Computed values

We ran PET-OMat-S (machine-learned potential) on Cu3VSe3S (R3m) and found that its cell volume per atom is 22 A^3/atom. We ran PBEsol on the (110) facet of HfTiGe₂Si₂ (F222) (t_film = 8.6 Å) and found that its mean nearest-neighbour distance is 2.571 angstrom, its film thickness measured between the outermost atomic centers is 7.590 angstrom and its shortest interatomic distance is 2.533 angstrom. When the (112̄0) facet of InGaAs₂ (P3m1) (t_film = 6.3 Å) is calculated with PBE, the conduction band minimum below the vacuum level is 4.3 eV. When Cd₃Hg₂S₃Se₂ (R3m) is calculated with PET-MAD-S 1.6 (machine-learned potential), the cell volume per atom is 27 A^3/atom. We ran PBEsol on RbPbI3 (Pnma) and found that its E_form is -1.2 eV atom⁻¹. We ran PBEsol on CuPt-ordered GaAlAs₂ and found that its cell parameter a is 4.023 angstrom and its unit cell dimension c is 19.70 angstrom. When the Sn_Sb defect (site 2 of 4) in Ga₃Al₃As₂Sb₄ (P1) (1-in-8 replacement) is calculated with r2SCAN, the substitutional energy is 1.0 eV. When the (100) facet of GaAl₄As₅ (Imm2) (t_film = 8.0 Å) is calculated with CHGNet 0.3.0+D3(BJ) (machine-learned potential), the surface energy σ is 0.6 J m⁻².